Computed values

We ran scalar-relativistic r2SCAN on an isolated pair of neutral Si and Cl atoms (lowest electronic state found) and found that its highest occupied orbital energy (1.5 Å apart) is -3.15 eV, its highest occupied orbital energy (1.6 Å apart) is -3.38 eV and its highest occupied orbital energy (1.8 Å apart) is -3.85 eV.
When C16 NiZr₂ is calculated with r²SCAN, the lattice constant a is 6.471 Å and the lattice constant c is 5.244 Å. As measured, it has a = 6.49, c = 5.27 Å (CuAl2 type).
When the elementary step CH₃OH* + * → CH₃O* + H* on Mo(111) is calculated with harmonic transition-state theory on optB88-vdW//rev-vdW-DF2 (remark: the same calculation in rev-vdW-DF2 missed its lab check on barriers), the log10 of the forward rate constant in s⁻¹ (200 °C) is 10.3, the log10 of the forward rate constant in s⁻¹ (300 °C) is 10.8, the log10 of the forward rate constant in s⁻¹ (400 °C) is 11.1, the log10 of the backward rate constant in s⁻¹ (300 °C, per site at unit coverages) is -0.2 and the log10 of the reaction probability per collision from the gas (300 °C) is 0.0.
We ran r2SCAN-D4//rev-vdW-DF2 on the sublimation 1/2 Ga2(tBu)4(C2H4N)2(s) → GaC10H22N(g) (C2H4N has SMILES [CH-]=NC) (molecular crystal, space group P21/c, 2 formula units per primitive cell) (remark: the same calculation in rev-vdW-DF2 missed its lab check on differences between like compounds) and found that its static sublimation energy (no vibrations) is 185.2 kJ/mol and its sublimation enthalpy at 298 K (estimated as the static energy minus 2RT) is 180.2 kJ/mol.
We ran r²SCAN on a Ga atom (neighbours O at 1.82, 1.84 and 1.88 Å; nearest metal Ga at 2.72 Å; 2.82 Å from the defect) with the most spin in its sphere at an O vacancy holding one H (charge 0; as H on metal; the missing O was bonded to 1 Ga and 3 Zn; nearest metals Ga at 1.8 Å, Zn at 1.9 Å, Zn at 2.4 Å, Zn at 2.7 Å and Ga at 2.9 Å) in amorphous In-Ga-Zn-O (In:Ga:Zn = 1:3:6) (remark: not checked against measurements; a learned potential made the glass; it may ionize in a larger cell; this method's Ga and In couplings were 30 to 70% too small in two measured radicals; the isotropic part lacks core polarization; this form is never the stable one in HSE06) and found that its isotropic ⁶⁹Ga hyperfine coupling is 1307 MHz, its principal ⁶⁹Ga hyperfine value (smallest in size) is 1259 MHz, its principal ⁶⁹Ga hyperfine value (middle in size) is 1263 MHz and its principal ⁶⁹Ga hyperfine value (largest in size) is 1399 MHz.
We ran r2SCAN on HSE06 geometries on Mg replacing Si neighboring F replacing O in quartz (silica) (P3₂21) (charge 0, spin 1/2, about C1 symmetry, nucleus: Si with 4 O at 1.59 to 1.67 Å, 1.67 Å from the atom with the most spin) (remark: HSE06, which gave the structure, may spread the hole too far; the isotropic part lacks core polarization) and found that its isotropic ²⁹Si hyperfine coupling a is 30.3 MHz and its axial ²⁹Si hyperfine coupling b (A∥ = a + 2b) is -0.58 MHz.
When the Sb–Ta pair (neutral atoms, isolated) (lowest electronic state obtained, classical binary collision, repulsive part of the potential only, energy in the centre-of-mass frame) is calculated with scalar-relativistic ωB97M-V (remark: not checked against measurements), the momentum-transfer cross section (at 100 eV) is 5.66 Å², the momentum-transfer cross section (at 300 eV) is 3.63 Å², the momentum-transfer cross section (at 1000 eV) is 2.07 Å² and the momentum-transfer cross section (at 3000 eV) is 1.17 Å².
We ran LAK on r2SCAN geometries on an O atom (neighbours In at 2.07 Å (which has 4 O), In at 2.13 Å (4 O), In at 2.26 Å (5 O), In at 2.29 Å (5 O); 3.95 Å from the defect) at an O vacancy (charge +2; the missing O was bonded to 4 In; nearest metals In at 2.2 Å, In at 2.3 Å, In at 2.3 Å, In at 2.7 Å and In at 3.6 Å) in amorphous In2O3 (remark: such values missed their lab check; a learned potential made the glass; includes a lasting rearrangement of the glass) and found that its quadrupole coupling C_Q of ¹⁷O is 2.17 MHz and its field-gradient asymmetry η is 0.84.